* ZnTi3C2 MAX phase, neutral zinc vacancy, relative to the pure elements, supercell of 48 atoms: PET-OMat-S (machine-learned potential) formation energy E_f 1.62 eV
* Ga4InCuO8 in No. 216, neutral indium antisite on the gallium site, relative to the pure elements, supercell of 28 atoms: DFT-r2SCAN formation energy E_f 1.09 eV
* Mn2LaBaS5 in No. 123, neutral lanthanum vacancy, relative to the pure elements, supercell of 36 atoms: r2SCAN+rVV10 (remark: not the ground state) formation energy E_f 8.61 eV
* PdNb6Ta in No. 139, neutral tantalum vacancy, relative to the pure elements, supercell of 32 atoms: BEEF-vdW (remark: doubtful: it includes the strain energy of another functional's geometry) formation energy E_f 2.20 eV
* TiScSr2O6 in No. 12, neutral scandium antisite on the strontium site, relative to the pure elements, supercell of 30 atoms: MACE-MPA-0 (machine-learned potential) formation energy E_f -2.72 eV
* In2YBa in No. 123, neutral indium vacancy, relative to the pure elements, supercell of 32 atoms: r2SCAN+SOC (remark: doubtful: it includes the strain energy of another functional's geometry) formation energy E_f 1.40 eV
* Al7Ag2Mg3 in No. 166, neutral aluminum antisite on the silver site, relative to the pure elements, supercell of 48 atoms: TM (remark: doubtful: it includes the strain energy of another functional's geometry) formation energy E_f 0.64 eV
* Ga3In4As6Sb in No. 160, neutral gallium vacancy (next to 3 As and 1 Sb), relative to the pure elements, supercell of 42 atoms: DFT (LDA) (remark: doubtful: it includes the strain energy of another functional's geometry) formation energy E_f 3.08 eV
* Pd6LaTe2 in No. 8, neutral palladium antisite on the tellurium site (5-fold site), relative to the pure elements, supercell of 36 atoms: DFT-r2SCAN formation energy E_f 2.40 eV
* In5TiZr4 in No. 123, neutral titanium vacancy, relative to the pure elements, supercell of 40 atoms: SOGGA (remark: doubtful: it includes the strain energy of another functional's geometry) formation energy E_f 1.24 eV
* Al4In4P5Sb3 in No. 6, neutral phosphorus antisite on the antimony site (next to 1 Al and 3 In), relative to the pure elements, supercell of 64 atoms: optB86b-vdW (remark: doubtful: it includes the strain energy of another functional's geometry) formation energy E_f -0.70 eV
* Sn4S6SeTe in No. 160, neutral tellurium antisite on the sulfur site (site 1 of 2), relative to the pure elements, supercell of 24 atoms: SCAN+rVV10 (remark: doubtful: it includes the strain energy of another functional's geometry) formation energy E_f 0.91 eV